First-principles data

H interstitial in amorphous In-Sn-Zn-O (In:Sn:Zn = 4:1:1), Fermi level at the conduction band minimum, against ½H2 / HSE06 (relaxed in HSE06) (remark: a learned potential made the glass; the activation energy is too high, to judge by measurements on In-Ga-Zn oxides) / standard deviation over samples of the lowest formation energy plus long-range migration barrier (charge +1) 0.13 eV
interstitial hydrogen in amorphous indium zinc oxide (In:Zn = 1:2), Fermi level at the conduction band minimum, against ½H2 / r²SCAN (remark: a learned potential made the glass; the activation energy is too high, to judge by measurements) / standard deviation over samples of the lowest formation energy plus long-range migration barrier (charge +1) 0.12 eV
interstitial hydrogen in amorphous indium germanium oxide (In:Ge = 5:1), Fermi level at the conduction band minimum, against ½H2 / HISS (remark: a learned potential made the glass; the activation energy is too high, to judge by measurements on In-Ga-Zn oxides) / standard deviation over samples of the lowest formation energy plus long-range migration barrier (charge +1) 0.14 eV